r2SCAN predicts that NaCaMnO₄ (space group No. 43) has a crystallographic density D_x of 3.16 g/cm3, an E_hull (compound itself excluded from the hull) of 9 meV/atom and an atomization energy per atom of 4.81 eV atom⁻¹.